r²SCAN gives MgPd8Te2 [C2/m] an average volume per atom of 17 A^3/atom.

r2SCAN+rVV10 shifted to the HSE06 gap predicts that SrYAgCl6 [P-31c] has an ordinary refractive index at 589 nm of 1.77 and a refractive index along the c axis at 589 nm of 1.76.

r²SCAN predicts that RhCu2Zn [I-4m2] has an absorption cross section per unit volume of a small sphere in water from 400 to 700 nm of 17 μm²/μm³ and an absorption cross section per unit volume of a small sphere in water from 700 to 1350 nm of 5.6 μm²/μm³.

r²SCAN gives Zr7Ni3 [P63mc] a formation enthalpy of -0.3 eV atom⁻¹.

r²SCAN predicts that Zr2Co2Zn [P4/mbm] has a magnetization M of 0.0 μ_B/atom.

r²SCAN predicts that Th3Ni3Sn4 [I-43d] (remark: metallic, and in good metals electrons carry most of the heat) has a bulk-to-shear modulus ratio of 2.92, a longitudinal wave speed cL of 3.85 km s⁻¹, a transverse sound velocity of 1.87 km s⁻¹, an average speed of sound of 2.10 km s⁻¹, a Debye temperature of 221 K and a minimum lattice contribution to the thermal conductivity of 0.53 W/(m·K).

r2SCAN shifted to the HSE06 gap predicts that Ba2HgZnO2Se2 [P3m1] has a n∞ of 2.34, an electronic contribution to the dielectric constant of 5.46, an index of refraction n for 589 nm light of 2.62, a zero-frequency electronic birefringence Δn(0) of 0.241, a double refraction for 589 nm light of 0.454 and an E_onset (direct absorption, α = 1/μm) of 1.89 eV.

r²SCAN gives ZrTiCSb [P-6m2] a worst-axis ρ0λ of 24.3 ×10⁻¹⁶ Ω m².

r2SCAN+rVV10 predicts that Li3CeTe3 [R-3] has a formation enthalpy of -1.4 eV atom⁻¹.

r²SCAN predicts that Li2ReF6 [P42/mnm] has a Re-projected spin moment magnitude from a calculation with spin-orbit coupling of 1.46 μB.

r²SCAN predicts that TaAs2 [C2/m] has a L* (CIELAB colour) of 75, a redness (a*) of -1, a b* coordinate in CIELAB colour space of 0.00 and a CIE 1976 a,b chroma of 1.

r²SCAN predicts that Zr3PdPt2In3 [P-62m] has a total DOS at the Fermi energy calculated with SOC of 0.28 per eV per atom.

r²SCAN gives CoAlSi [P21/m] a formation enthalpy of -0.4 eV atom⁻¹.

r²SCAN gives Hf4CuSi3 [Pmm2] an imaginary part of the dielectric constant due to interband transitions at 0.5 eV of 44, an imaginary part of the dielectric constant due to interband transitions at 0.75 eV of 23, an imaginary part of the dielectric constant due to interband transitions at 1 eV of 27, an imaginary part of the dielectric constant due to interband transitions at 1.25 eV of 25, an imaginary part of the dielectric constant due to interband transitions at 1.5 eV of 21 and an imaginary part of the dielectric constant due to interband transitions at 2 eV of 19.

r2SCAN+rVV10 shifted to the HSE06 gap gives Sn3WO6 [C2/c] a n∞ of 2.37, an electronic contribution to the dielectric constant of 5.64, an index of refraction n for 589 nm light of 2.55, a zero-frequency electronic birefringence Δn(0) of 0.097, a double refraction for 589 nm light of 0.156 and an E_onset (direct absorption, α = 1/μm) of 2.73 eV.

HSE06 gives KH4F5 [I41/a] a calculated min. direct gap of 9.97 eV and a bandgap calculated with spin–orbit coupling (SOC) of 9.95 eV.

r2SCAN+rVV10 predicts that Tl3PaTe4 [Cmmm] has an average volume per atom of 36 A^3/atom.

r2SCAN+rVV10 gives C14H26CuO20S2 [P-1] an E_above_hull of 116 meV atom⁻¹, a cohesive energy of the solid of 4.53 eV atom⁻¹ and a density of 1.86 g cm⁻³.

r²SCAN predicts that PdAu3Zn4 [Pmma] has a D(EF) of 0.26 per eV per atom.

r²SCAN predicts that La2AlSn2 [Immm] has an imaginary part of the dielectric constant due to interband transitions at 3 eV of 15 and an imaginary part of the dielectric constant due to interband transitions at 5 eV of 9.1.

r²SCAN predicts that CuGa2Al [P21/m] has an unscreened Drude plasma frequency ħω_p of 8.09 eV, a minimum Drude plasma frequency over polarization directions of 5.85 eV, a lowest plasmon frequency of 14.83 eV, a plasmonic figure of merit −ε′/ε″ at 633 nm of 0.39, a solar absorptance αs (opaque) of 24 % and a light transmittance τv of a 10 nm layer of 8 %.

r²SCAN gives Hf3VMn8 [P3m1] a log-log slope of magnetic moment versus volume of 1.42 and a bulk modulus of elasticity of 87.8 GPa.

r²SCAN gives La2RuPd3As4 [P-4m2] a mean La Bader volume of 21.5 Å3, a mean Ru Bader volume of 19.2 Å3, a mean Pd Bader volume of 18.6 Å3 and a mean As Bader volume of 19.0 Å3.

r²SCAN predicts that Sr3Mg2In9 [Immm] has a L* (CIELAB colour) of 84, a redness (a*) of -2, a b* coordinate in CIELAB colour space of -3 and a CIE 1976 a,b chroma of 3.